Computed values

MoSi2 [I4/mmm], one S atom captured by the Mo monovacancy, S coordinated by 5 Si / r2SCAN meta-GGA / Bader charge of S -1.54 e / Bader volume of S 17.2 Å³
clean NiSi(010) slab (Miller indices referred to the Pnma cell with b shortest), S atom (bonded to H and C, and to Ni of the surface) of intact adsorbed BuSH, areal coverage of 0.89 per square nanometer / r²SCAN on r²SCAN+rVV10 geometries (remark: the thin slab distorts; the surface is metastable, as it has a lower form; at best metastable, as a reacted form is lower) / Bader charge of S (ground state) 0.00 e / Bader charge of S (with the core hole, counting its charge) -0.14 e / adsorbate's gain of Bader electrons with the core hole (which overstates the charge transfer) 0.58
hydroxylated monoclinic HfO2 (001) facet with 7.6 μ-OH groups per nm², S atom (bonded to 2 H, and to Hf of the surface; donating 2 H bonds to O) of intact adsorbed H2S, areal coverage of 0.95 per square nanometer / r²SCAN on r²SCAN+rVV10 geometries / Bader charge of S (ground state) -0.12 e / Bader charge of S (with the core hole, counting its charge) -0.13 e / adsorbate's gain of Bader electrons with the core hole (which overstates the charge transfer) 0.23
TaN [P-6m2], S migration by the interstitial mechanism, at rest S takes a site of N and pushes that atom out, at the highest saddle for diffusion in three dimensions, S next to 3 Ta and 6 N / r2SCAN meta-GGA / Bader charge of S -0.66 e / Bader volume of S 11.4 Å³
2H-MoS2 [P6_3/mmc], Nb(Mo)-N(S) associate, 2H polytype, experimental lattice constants, charge state 0 / r2SCAN meta-GGA / Bader charge of S (mean over 2 atoms 4.0 Å from the defect's centre) -0.63 e / Bader charge of Mo (one atom 4.1 Å from the defect's centre) 1.26 e
added sulfur atom in amorphous Ta36Si14N50, in one cell, at the most stable site, with nearby atoms Ta 2.42, Ta 2.44, Ta 2.47, Ta 2.51, N 2.72, N 2.75, Si 2.76 Å away / r2SCAN meta-GGA (remark: a most stable site has a host atom moved to another place, and a lower one may have been missed; a learned potential made the glass) / Bader charge of S -1.05 e / rough partial volume of S 14.3 Å³ / largest displacement of a host atom (one of N) 2.61 Å